Computed values

According to r²SCAN+rVV10, a surface Ru atom (bonded to 9 Ru, and to C of the adsorbate; 1.2 Å below the adsorbate-free surface's top heavy atom; one of 2 alike) beside reacted InMe3 (split into CH3In (on Ru) and 2 × CH3 (on Ru)) on Ru(0001), with a quarter layer of O in hcp hollows (2×2) (coverage 0.99 per nm²) (remark: other products may be lower) has a shortest bond length Ru-Ru of 2.59 Å, a longest bond length Ru-Ru of 2.71 Å and a bond length Ru-C (to the adsorbate) of 2.14 Å.